r2SCAN run on hexagonal Cu₆ZnGa in P-6m2, hexagonal, silicon incorporated on the gallium sublattice, 1-in-6 replacement finished: electronic density of states near the Fermi level (within about 0.4 eV) = 0.283 states/eV per atom
PBEsol run on YNiO3 in R-3c finished: electronic density of states near the Fermi level (within about 0.4 eV) = 0.361 states/eV per atom, maximum spin magnetic moment on a single atom = 0.003 Bohr magnetons, spin polarization P close to the Fermi level = -12.32 %; vs expt.: YNiO3 (phase not stated): ordered moment = 1.4 μB (for Ni, Ni2+ site, expanded octahedra, neutron diffraction)